Fe$_{3}$Co$_{2}$Pd intermetallic (P4/mmm, no. 123), (101) facet, 10.4 Å film
functional: HSE
calculated E$_{g}$: 0.00 eV

Ca$_{4}$Ag$_{3}$Bi intermetallic (R-3m, no. 166)
functional: PET-OMat-S (machine-learned potential)
Voigt–Reuss–Hill shear modulus: 16.66 GPa
E$_{Hill}$: 43.01 GPa
elastic stiffness c11: 61.70 GPa
elastic stiffness c12: 24.84 GPa
elastic stiffness c13: 22.77 GPa
elastic stiffness c33: 47.31 GPa

zirconium iridium phosphide Zr$_{2}$IrP (P2$_{1}$/m, no. 11), (001) facet, 7.1 Å film
functional: DFT-LDA
remark: doubtful: it includes the strain energy of another functional's geometry
specific surface energy: 2.09 J/m^2

GaHf$_{4}$C$_{2}$Te (Amm2, no. 38)
functional: N12
near-Fermi-level density of states (DOS, window half-width ≈ 0.4 eV): 0.281 states/eV per atom

Cd2GeSiP4 (I-4)
functional: r2SCANh
calculated largest E$_{g}$ near the Fermi energy: 2.121 eV
calculated energy of the lowest unoccupied state relative to the highest occupied state: 2.121 eV

Sr$_{6}$Rh$_{2}$Ag intermetallic (P-31m, no. 162)
functional: r²SCAN
lattice parameter a: 7.470 Å
unit cell dimension c: 7.245 Å
volumetric mass density: 3.980 g/cm³
average distance from each atom to its closest neighbor: 2.978 Å
shortest interatomic contact: 2.941 Å

SrYAu2Zn2 (P-3m1), (11-20) surface, 6.8 Å film
functional: HSE
remark: doubtful
near-Fermi-level density of states (DOS, window half-width ≈ 0.2 eV): 0.715 states/eV per atom

zirconium titanium iron arsenide Zr$_{3}$TiFe$_{2}$As$_{3}$ (Amm2, no. 38)
functional: PET-OMat-S (machine-learned potential)
aggregate shear-wave velocity V$_{S}$: 3.198 km s⁻¹
θ$_{D}$ from the mean sound velocity: 416.4 K